Simulation summary

Task: estimate the DFT (PBEsol) result for Sr2AgSn3 (Cm).
Answer: lattice parameter along the a axis 11.54 Å, b-axis length 5.044 Å, lattice constant c 7.793 Å, density ρ 6.341 g cm⁻³, average nearest-neighbour interatomic distance 3.038 Å and conventional unit cell angle β 132.4 °

Task: estimate the r2SCAN meta-GGA result for Cd4ZnS3Se2 (Imm2).
Answer: lattice parameter along the a axis 4.135 Å, b-axis length 20.95 Å, lattice constant c 5.852 Å, density ρ 5.039 g cm⁻³ and average nearest-neighbour interatomic distance 2.489 Å

Q: What does r2SCAN meta-GGA give for CaSnO3 (Cmcm)?
A: The lattice parameter along the a axis is 3.131 Å, the b-axis length is 10.38 Å, the lattice constant c is 7.547 Å, the density ρ is 5.602 g cm⁻³ and the average nearest-neighbour interatomic distance is 2.130 Å.
As measured, CaSnO3 (perovskite type, Pnma) has a density of 5.572 g/cm³ (X-ray cell volume).

Q: What does r2SCAN meta-GGA give for HfSn3O8 (Pmmm)?
A: The lattice parameter along the a axis is 3.202 Å, the b-axis length is 6.755 Å, the lattice constant c is 6.782 Å, the density ρ is 7.500 g cm⁻³ and the average nearest-neighbour interatomic distance is 2.068 Å.